Calculated properties

When the dangling orbital on arsenic coordinated by two Ga and one Al in the vicinity of the interface that Al2O3 forms with the As-terminated (001) surface of GaAs (1.0 Å into the GaAs from interface 2, the lower As-terminated (001) face of GaAs against Al2O3, total charge 0, reaction: As• + H2 → As-H + H) is calculated with r2SCAN meta-GGA (remark: one path at one site in one model; the released atom ends up bonded, not free; not checked against measurements), the energy of the initial state relative to the neutral passivated site alone and a free H atom is -1.62 eV and the energy of the transition state relative to the neutral passivated site alone and a free H atom is -1.14 eV.